DFT results

* free-standing Hf0.5Zr0.5O2 slab (parent phase: antipolar orthorhombic Pbca, orientation: (211), cation layers: 5), indexed on a 10.0 × 5.2 × 5.1 Å cell, Hf and Zr in alternate planes, with 4 × (O replaced by 2 F) on each face per 90 Å² cell: one-shot HSE06 on r2SCAN+rVV10 orbitals and geometries (remark: not checked against measurements; the k-mesh can miss a band edge) EA (bulk band edge, higher-vacuum-level surface) 3.39 eV, electron affinity measured from the bulk E_C to the lower of the two surface vacuum levels 3.33 eV